Calculated properties

Crystal & Symmetry & Case & Functional & Remark & Highest Γ-point phonon frequency [cm^-1] \\
\hline
AuKH2 & Immm, orthorhombic & - & hybrid DFT (HSE06) & without LO-TO splitting & 1288 \\
Cs3Br2I & P-3m1, trigonal & - & WC & without LO-TO splitting & 89 \\
Lu5C & R-3m, rhombohedral & - & DFT (PBEsol) & without LO-TO splitting & 436 \\
InAlGa2As3Sb & Cm, monoclinic & +2% biaxial (100) strain at constant perpendicular cell length & DFT (r2SCAN) & without LO-TO splitting & 332 \\
Cu2CdSiSSe3 & Cm & +1.6% uniaxial strain along [100] & PBE0 & without LO-TO splitting & 475 \\
OsO4 (osmium(VIII) oxide) & I-42m, tetragonal & under an applied pressure of 4 GPa & HSE06+D3 & without LO-TO splitting & 1075 \\
BaFe2C2 & I4/mmm & - & MACE-MPA-0 (machine-learned potential) & without LO-TO splitting & 561 \\
HfCu2MgTe4 & I-42m, tetragonal & ε_biax = -2% in the (001) plane & DFT (r2SCAN) & without LO-TO splitting & 256 \\